First-principles data

Within DD-PBE0 on HSE06 geometries, the nitrogen interstitial adjacent to the carbon interstitial (N_i–C_i) in silicon (Si) (charge 0, spin 1/2, about Cs symmetry, nucleus: C with 3 Si at 1.79 to 1.84 Å, part of the defect and with the most spin) is found to have an A_iso(¹³C) of 37.9 MHz, a b(¹³C) (where A∥ = a + 2b) of 43.2 MHz and a local spin population from Voronoi analysis of 0.490 electrons. Within r2SCAN on HSE06 geometries, the oxygen interstitial adjacent to a boron substitutional on silicon (O_i–B_Si) in 4H-silicon carbide (4H polytype, charge 0, spin 1/2, on the hexagonal site of Si, about C1 symmetry, nucleus: C with 3 Si at 1.82 to 1.86 Å, with the most spin) (remark: in a test radical the isotropic part was over 25% off the all-electron value) is found to have an A_iso(¹³C) of 141 MHz and a b(¹³C) (where A∥ = a + 2b) of 64.7 MHz. Within DFT-HSE06, a nitrogen vacancy adjacent to a carbon substitutional on nitrogen (V_N–C_N) in sinoite (disilicon dinitride oxide) (charge -1, spin 1/2, about C1 symmetry, nucleus: C with 3 Si at 1.76 Å, part of the defect, 3.06 Å from the atom with the most spin) is found to have an A_iso(¹³C) of -3.91 MHz, a b(¹³C) (where A∥ = a + 2b) of -0.52 MHz, a local spin population from Voronoi analysis of -0.004 electrons, a s-projected spin magnetization within the atom's PAW sphere of -0.001 electrons and a p contribution to the site's PAW-sphere spin magnetisation of -0.004 electrons. Within PBEsol on HSE06 geometries, substitutional copper (Cu_C) in carbon (C) (Fd-3m) (charge -2, spin 1/2, about Cs symmetry, nucleus: C with 3 C at 1.49 to 1.50 Å and 1 Cu at 1.79 Å, 1.79 Å from the atom with the most spin) is found to have an A_iso(¹³C) of 66.2 MHz, a b(¹³C) (where A∥ = a + 2b) of 32.4 MHz and a local spin population from Voronoi analysis of 0.263 electrons. A carbon substitutional on oxygen adjacent to a boron substitutional on silicon (C_O–B_Si) in α-quartz silica (P3_221) (charge 0, spin 1/2, about C1 symmetry, nucleus: C with 1 O at 1.38 Å, 1 B at 1.55 Å and 1 Si at 1.85 Å, part of the defect and with the most spin) was studied in DFT-HSE06, where its A_iso(¹³C) equals 77.8 MHz, its b(¹³C) (where A∥ = a + 2b) equals 72.8 MHz, its local spin population from Voronoi analysis equals 0.738 electrons, its s-projected spin magnetization within the atom's PAW sphere equals 0.024 electrons and its p contribution to the site's PAW-sphere spin magnetisation equals 0.383 electrons. A carbon substitutional on silicon adjacent to a carbon substitutional on nitrogen (C_Si–C_N) in beta-silicon nitride (P6_3/m) (charge +2, spin 1/2, on the N site with 3 Si at a mean 1.73 Å, about Cs symmetry, nucleus: C with 1 N at 1.44 Å, 1 C at 1.47 Å and 1 Si at 1.95 Å, part of the defect and with the most spin) was studied in DFT-HSE06, where its A_iso(¹³C) equals 118 MHz, its b(¹³C) (where A∥ = a + 2b) equals 78.8 MHz, its local spin population from Voronoi analysis equals 0.765 electrons, its s-projected spin magnetization within the atom's PAW sphere equals 0.031 electrons and its p contribution to the site's PAW-sphere spin magnetisation equals 0.429 electrons. Within DD-PBE0 on HSE06 geometries, C on N's site in BN (F-43m) (charge 0, spin 1/2, about C3v symmetry, nucleus: C with 4 B at 1.56 to 1.74 Å, part of the defect and with the most spin) is found to have an A_iso(¹³C) of 12.1 MHz, a b(¹³C) (where A∥ = a + 2b) of 43.1 MHz and a local spin population from Voronoi analysis of 0.373 electrons. A carbon substitutional on oxygen (C_O) in hexagonal lanthanum oxide (charge -1, spin 1/2, on the O site with 6 La at a mean 2.73 Å, about D3d symmetry, nucleus: C with 6 La at 2.73 to 2.74 Å, part of the defect and with the most spin) was studied in DD-PBE0 on HSE06 geometries, where its A_iso(¹³C) equals 16.0 MHz, its b(¹³C) (where A∥ = a + 2b) equals 55.4 MHz and its local spin population from Voronoi analysis equals 0.795 electrons. Within PBEsol on HSE06 geometries, the carbon interstitial (C_i) in baddeleyite-type hafnium oxide (charge -1, spin 1/2, about C1 symmetry, nucleus: C with 1 O at 1.43 Å and 3 Hf at 2.17 to 2.51 Å, part of the defect and with the most spin) (remark: this charge is never the stable one) is found to have an A_iso(¹³C) of 36.6 MHz, a b(¹³C) (where A∥ = a + 2b) of 49.8 MHz and a local spin population from Voronoi analysis of 0.535 electrons.